First-principles data

We ran HSEsol on a neutral vacant Mg site (VMg) in BiMg2O4 (I41/amd) (28-atom cell) (remark: doubtful: the run may have ended in a false, metastable or unconverged electronic or spin state) and found that its near-Fermi-level density of states (DOS, window half-width ≈ 0.4 eV) is 0.131 states/eV per atom.

We ran DFT (PBEsol) on a C-for-S substitution (CS) in PtS (platinous sulfide) (P42/m) (1 in 16) (remark: doubtful: this method may have relaxed the cell to another structure than the given one) and found that its energy of substitution is 4.05 eV.

When a neutral vacant Pd site (VPd) (site 3 of 3) in Ca4Pd3Rh (P4/mmm) (32-atom cell) is calculated with r2SCAN meta-GGA, the near-Fermi-level density of states (DOS, window half-width ≈ 0.4 eV) is 0.383 states/eV per atom.

We ran r2SCAN meta-GGA on a neutral I vacancy in Sr2PtI (P21/m) (32-atom cell) and found that its average outward relaxation of the first-neighbor shell around the defect is 0.003 Å and its maximum displacement of a host atom from its unrelaxed position is 0.080 Å.

When Cu4LaP3 (P4/mmm) is calculated with SOGGA, the near-Fermi-level density of states (DOS, window half-width ≈ 0.4 eV) is 0.354 states/eV per atom.

When AlB3In2P3Sb3 (P31m) is calculated with DFT (PBEsol), the hole effective mass (harmonic mean over directions) is 0.241 m0, the Voigt–Reuss–Hill shear modulus is 51.02 GPa, the VRH-averaged elastic modulus E is 126.7 GPa, the highest Gamma-point phonon wavenumber of the calculated cell is 657.5 cm-1, the mixing energy relative to InBPSb and AlBPSb in the P3m1 structure is -5.293 meV/atom and the νH is 0.242.

When a neutral vacant Te site (VTe) (site 1 of 2) in PSnTe2Y4 (P2/m) (32-atom cell) is calculated with r2SCAN+SOC, the near-Fermi-level density of states (DOS, window half-width ≈ 0.4 eV) is 0.383 states/eV per atom.

When a neutral vacant Y site (VY) (14-fold site) in AlCu2Y3 (P4/mmm) (24-atom cell, from the pure elements) is calculated with DFT-LDA (remark: doubtful: it includes the strain energy of another functional's geometry), the energy of formation is 2.15 eV.

When a neutral B vacancy in BN (F-43m) (54-atom cell) is calculated with r2SCAN meta-GGA, the total magnetic moment per cell is 3.001 Bohr magnetons and the highest spin magnetic moment among all atomic sites is 0.480 Bohr magnetons.

When zinc blende mercury(II) selenide is calculated with MS1, the calculated energy gap between occupied and unoccupied states is 0.000 eV.

We ran rVV10 on an atomically thin sheet of GaIn7Se8 (R3m) (2 layers) (remark: doubtful) and found that its ionization potential (IP) is 5.75 eV.

We ran SOGGA on a neutral vacant C site (VC) in CGe3Sn2 (Cm) (30-atom cell, from the pure elements) (remark: doubtful: it includes the strain energy of another functional's geometry) and found that its energy of formation is -1.88 eV.

When a Ta-for-Nb substitution (TaNb) in BNb2Ru6 (Fm-3m) (1 in 8) is calculated with r2SCAN+SOC, the near-Fermi-level density of states (DOS, window half-width ≈ 0.4 eV) is 0.664 states/eV per atom.

When a neutral vacant Ru site (VRu) in BrCl5Cs2Ru (I4mm) (36-atom cell) is calculated with r2SCAN+rVV10, the near-Fermi-level density of states (DOS, window half-width ≈ 0.4 eV) is 0.295 states/eV per atom, the spin polarization near EF is -86.92 %, the total magnetic moment per cell is 6 Bohr magnetons and the highest spin magnetic moment among all atomic sites is 1.587 Bohr magnetons.

When a neutral vacant Zn site (VZn) (site 1 of 2) in Hg2Se3TeZn2 (R3m) (32-atom cell) is calculated with r2SCAN meta-GGA, the average outward relaxation of the first-neighbor shell around the defect is -0.083 Å and the maximum displacement of a host atom from its unrelaxed position is 0.438 Å.

When Fe2Pt3 (Fdd2) is calculated with PBEsol+DMFT, the largest persistent d-electron local moment in the paramagnet is 2.722 Bohr magnetons and the largest instantaneous d-shell moment m_inst is 2.913 Bohr magnetons.